r²SCAN gives Al on Si's site next to Si on N's site in β-Si3N4 in P63/m (charge +2, on the N site with 3 Si at 1.73 Å) (remark: such values missed their lab check) an initial-state ΔEB(N 1s) w.r.t. perfect crystal (one atom at r = 4.2 Å from defect center, higher-valued of 2 site types at this r) of 1.18 eV.

r²SCAN predicts that an oxygen–silicon divacancy (V_O–V_Si) in Si2N2O (disilicon dinitride oxide) in Cmc2_1, #36 (q = -2) (remark: such values missed their lab check) has a nitrogen 1s initial-state core-level shift (CLS) in binding energy with respect to the pristine crystal, for the one atom with the lower value among 2 inequivalent types 2.2 Å from the center of the defect of -3.91 eV, an initial-state ΔEB(N 1s) w.r.t. perfect crystal (one atom at r = 2.2 Å from defect center, higher-valued of 2 site types at this r) of -3.81 eV, an initial-state N 1s core-level shift ΔEB with respect to the perfect crystal for the atom at 2.3 Å from the defect centre of -3.88 eV, a nitrogen 1s initial-state core-level shift (CLS) in binding energy with respect to the pristine crystal, for the one atom with the lower value among 2 inequivalent types 3.3 Å from the center of the defect of -1.74 eV, a nitrogen 1s initial-state chemical shift in binding energy, referenced to the perfect lattice and averaged over the 2 atoms in the higher-valued of 2 distinct sets lying 3.3 Å from the centre of the defect of 0.23 eV and a nitrogen 1s initial-state core-level shift (CLS) in binding energy with respect to the pristine crystal, for the one atom with the lower value among 2 inequivalent types 3.5 Å from the center of the defect of -1.89 eV.

r²SCAN predicts that the oxygen interstitial in wurtzite gallium nitride in P6_3mc, #186 (q = 0) (remark: such values missed their lab check) has an initial-state contribution to the N 1s XPS binding-energy shift from the pristine crystal, averaged over 2 atoms 4.1 Å from the defect centre of -0.16 eV and an initial-state N 1s core-level shift ΔEB with respect to the perfect crystal for the atom at 4.5 Å from the defect centre of 0.12 eV.

r²SCAN predicts that an oxygen-for-nitrogen substitution in c-boron nitride (q = -1) (remark: such values missed their lab check) has an initial-state contribution to the N 1s XPS binding-energy shift from the pristine crystal, averaged over 3 atoms 2.4 Å from the defect centre of -0.26 eV, an average initial-state N 1s core-level shift (CLS, binding-energy scale) from pristine bulk for 2 atoms in the shell 2.5 Å from the defect center, lower in value of the shell's 2 environments of -0.32 eV, a nitrogen 1s initial-state chemical shift in binding energy, referenced to the perfect lattice and averaged over the 4 atoms in the higher-valued of 2 distinct sets lying 2.5 Å from the centre of the defect of -0.22 eV, an initial-state N 1s core-level shift ΔEB with respect to the perfect crystal for the atom at 2.7 Å from the defect centre of -1.02 eV, an initial-state N 1s core-level shift ΔEB with respect to the perfect crystal for the atom at 2.8 Å from the defect centre of -0.66 eV and an initial-state contribution to the N 1s XPS binding-energy shift from the pristine crystal, averaged over 2 atoms 4.6 Å from the defect centre of -0.82 eV.